monoclinic In3 Se4 (C2/m, No. 12)
functional: HSE06
remark: doubtful: it includes the strain energy of another functional's geometry
ΔEf: -0.55 eV per atom